With r2SCAN+rVV10, we obtain for a C atom (bonded to 3 H and C; one of 2 alike) of intact adsorbed iPrOH on bare Ru(0001) (coverage 0.99 per nm²) a shortest C–H bond length of 1.09 Å, a length of the longest carbon–hydrogen bond of 1.10 Å, a r(C-C) of 1.50 Å and a height h above the top non-H atom of the adsorbate-free slab of 3.4 Å.
Calculations on an O atom (bonded to H and C) of gaseous 1-dimethylamino-2-propanol (Hdmap) (isolated molecule) with PBEsol ΔSCF on r2SCAN+rVV10 geometries yield an O 1s core ionization energy (vacuum-level reference, calibrated using one measured peak) of 537.89 eV and an O 1s CLS relative to O coordinated to 2 H in an isolated H₂O molecule of -2.01 eV.